reaction of HF with SiF$_{3}$–OSiH$_{3}$ (model compound for SiO$_{2}$) that cleaves the Si–O linkage in aqueous solution, associative pathway, 6 additional explicit waters, etchant concentration 1 mol/L / ωB97M-V/SMD//B3LYP-D4 (remark: this method missed its lab check; no saddle was found, so a constrained structure stands in for it) / ΔE$_{elec}$ of TS1 (Si-F formation) vs. separated reactants: -29.0 kJ/mol
Si-Si bond-breaking attack of OH⁻(aq) on the SiF$_{3}$-SiH$_{2}$F cluster model of silicon, associative pathway, 3 additional explicit waters, etchant concentration 1 mol/L / ωB97M-V/SMD//B3LYP-D4 (remark: this method missed its lab check; no saddle was found, so a constrained structure stands in for it) / ΔE$_{elec}$ of TS1 (Si-O formation) vs. separated reactants: -31.6 kJ/mol
the aqueous cleavage of the Si-Si bond of SiF3-SiF3 (a cluster model of silicon) by F⁻, 3 further explicit waters, etchant at 1 mol/L, associative path / ωB97M-V/SMD//B3LYP-D4 (remark: this method missed its lab check; no saddle was found, so a constrained structure stands in for it) / electronic energy change from the isolated reactants to the first TS (silicon–oxygen bond formation and hydrogen transfer): -51.7 kJ/mol